First-principles data

With r2SCAN, we obtain for Y₂RuRh (P4/mmm, tetragonal) a shear modulus of elasticity of 47.3 GPa, a Young's modulus of 125 GPa, a Poisson ratio of 0.32, a crystal density of 8.05 g/cc, a bulk modulus of 118 GPa and a universal anisotropy factor AU of 0.25. Calculations on Ti₂ON (P4/mmm, tetragonal) with r2SCAN yield a shear modulus of elasticity of 146 GPa, a Young's modulus of 367 GPa, a Poisson ratio of 0.26, a crystal density of 5.46 g/cc, a bulk modulus of 255 GPa and a universal anisotropy factor AU of 0.84. Calculations on Ru2AlSn (Fm-3m) with r2SCAN yield a shear modulus of elasticity of 111 GPa, a Young's modulus of 285 GPa, a Poisson ratio of 0.28, a crystal density of 9.76 g/cc, a bulk modulus of 216 GPa and a universal anisotropy factor AU of 0.01. With r2SCAN, we obtain for Lu₅Ga₃O (I4/mcm, tetragonal) a shear modulus of elasticity of 60.5 GPa, a Young's modulus of 144 GPa, a Poisson ratio of 0.19, a crystal density of 9.55 g/cc, a bulk modulus of 78.2 GPa and a universal anisotropy factor AU of 0.18. Calculations on BaIrGe₃ (I4mm, tetragonal) with r2SCAN yield a shear modulus of elasticity of 48.0 GPa, a Young's modulus of 122 GPa, a Poisson ratio of 0.27, a crystal density of 8.53 g/cc, a bulk modulus of 89.8 GPa and a universal anisotropy factor AU of 0.02. With r2SCAN+rVV10, we obtain for C₄H₁₄Br₄N₂Pd (P2₁/c, monoclinic) a shear modulus of elasticity of 9.0 GPa, a Young's modulus of 23.4 GPa, a Poisson ratio of 0.31, a crystal density of 3.06 g/cc, a bulk modulus of 19.6 GPa and a universal anisotropy factor AU of 0.98. With r2SCAN, we obtain for Mg₂(AsO₄)F (Cc, monoclinic) a shear modulus of elasticity of 55.0 GPa, a Young's modulus of 141 GPa, a Poisson ratio of 0.29, a crystal density of 3.68 g/cc, a bulk modulus of 109 GPa and a universal anisotropy factor AU of 0.25. As measured, Cd(H2PO4)2(H2O)2 (triclinic) has a density of 2.742 g/cm³. With r2SCAN+rVV10, we obtain for Cd(H₂PO₄)₂·2H₂O (P2₁/c, monoclinic) a shear modulus of elasticity of 20.0 GPa, a Young's modulus of 52.3 GPa, a Poisson ratio of 0.30, a crystal density of 2.87 g/cc, a bulk modulus of 36.7 GPa and a universal anisotropy factor AU of 1.4. Calculations on La₂YCoSn (P4/mmm, tetragonal) with r2SCAN yield a shear modulus of elasticity of 36.4 GPa, a Young's modulus of 90.4 GPa, a Poisson ratio of 0.24, a crystal density of 6.39 g/cc, a bulk modulus of 57.9 GPa and a universal anisotropy factor AU of 0.05. With r2SCAN, we obtain for Ba₂Au₃Zn₄In (P-4m2, tetragonal) a shear modulus of elasticity of 14.7 GPa, a Young's modulus of 40.7 GPa, a Poisson ratio of 0.39, a crystal density of 8.89 g/cc, a bulk modulus of 59.6 GPa and a universal anisotropy factor AU of 1.7. With r2SCAN, we obtain for YRuGe (Pnma) a shear modulus of elasticity of 52.1 GPa, a Young's modulus of 138 GPa, a Poisson ratio of 0.33, a crystal density of 7.80 g/cc, a bulk modulus of 131 GPa and a universal anisotropy factor AU of 0.43. With r2SCAN, we obtain for CrMnAl₂₄ (C2/m, monoclinic) a shear modulus of elasticity of 66.1 GPa, a Young's modulus of 156 GPa, a Poisson ratio of 0.18, a crystal density of 3.02 g/cc, a bulk modulus of 81.6 GPa and a universal anisotropy factor AU of 0.03. With r2SCAN, we obtain for Ca₄AgSnN₂ (Amm2, orthorhombic) a shear modulus of elasticity of 30.2 GPa, a Young's modulus of 75.9 GPa, a Poisson ratio of 0.26, a crystal density of 4.05 g/cc, a bulk modulus of 51.5 GPa and a universal anisotropy factor AU of 0.35. With r2SCAN, we obtain for YPd₁₂In₃ (P4/mmm, tetragonal) a shear modulus of elasticity of 42.4 GPa, a Young's modulus of 116 GPa, a Poisson ratio of 0.37, a crystal density of 10.9 g/cc, a bulk modulus of 153 GPa and a universal anisotropy factor AU of 2.4. Calculations on YTiPt₆ (P4/mmm, tetragonal) with r2SCAN yield a shear modulus of elasticity of 91.3 GPa, a Young's modulus of 240 GPa, a Poisson ratio of 0.31, a crystal density of 16.8 g/cc, a bulk modulus of 216 GPa and a universal anisotropy factor AU of 0.35. With r2SCAN, we obtain for Sr2ScZn3Sn4 (P-4m2) a shear modulus of elasticity of 25.9 GPa, a Young's modulus of 66.7 GPa, a Poisson ratio of 0.29, a crystal density of 5.79 g/cc, a bulk modulus of 51.7 GPa and a universal anisotropy factor AU of 0.31. Experimentally, WS2 (P63/mmc) has a density of 7.725 g/cm³ (single crystal, X-ray density, X-ray diffraction) and a bulk modulus of 61 GPa. Experimentally, WS2 (P63/mmc) has a Young's modulus of 302.4 GPa (monolayer). Calculations on 2H-WS₂ with r2SCAN+rVV10 yield a shear modulus of elasticity of 43.1 GPa, a Young's modulus of 105 GPa, a Poisson ratio of 0.21, a crystal density of 7.58 g/cc, a bulk modulus of 41.0 GPa and a universal anisotropy factor AU of 6.3. Calculations on YPt₂Au (I4/mmm, tetragonal) with r2SCAN yield a shear modulus of elasticity of 62.2 GPa, a Young's modulus of 165 GPa, a Poisson ratio of 0.33, a crystal density of 15.5 g/cc, a bulk modulus of 158 GPa and a universal anisotropy factor AU of 0.43. Calculations on ScAuZn₄ (P6/mmm, hexagonal) with r2SCAN yield a shear modulus of elasticity of 41.1 GPa, a Young's modulus of 109 GPa, a Poisson ratio of 0.32, a crystal density of 8.80 g/cc, a bulk modulus of 102 GPa and a universal anisotropy factor AU of 0.98. With r2SCAN, we obtain for CaMg₂Pd (Cmcm, orthorhombic) a shear modulus of elasticity of 19.9 GPa, a Young's modulus of 52.1 GPa, a Poisson ratio of 0.31, a crystal density of 3.51 g/cc, a bulk modulus of 45.7 GPa and a universal anisotropy factor AU of 0.75. With r2SCAN, we obtain for AgCu₂GaS₄ (Pmn2₁, orthorhombic) a shear modulus of elasticity of 19.8 GPa, a Young's modulus of 54.7 GPa, a Poisson ratio of 0.38, a crystal density of 4.67 g/cc, a bulk modulus of 78.3 GPa and a universal anisotropy factor AU of 0.61. With r2SCAN, we obtain for PdAgAu₆ (Amm2, orthorhombic) a shear modulus of elasticity of 30.7 GPa, a Young's modulus of 86.1 GPa, a Poisson ratio of 0.40, a crystal density of 16.9 g/cc, a bulk modulus of 150 GPa and a universal anisotropy factor AU of 0.36. Calculations on C₂₂H₁₆N₂ (P-1, triclinic) with r2SCAN+rVV10 yield a shear modulus of elasticity of 5.8 GPa, a Young's modulus of 15.3 GPa, a Poisson ratio of 0.32, a crystal density of 1.30 g/cc, a bulk modulus of 10.5 GPa and a universal anisotropy factor AU of 21. Calculations on SnGe₃ (P-4m2, tetragonal) with r2SCAN yield a shear modulus of elasticity of 42.9 GPa, a Young's modulus of 104 GPa, a Poisson ratio of 0.21, a crystal density of 5.42 g/cc, a bulk modulus of 60.9 GPa and a universal anisotropy factor AU of 0.31.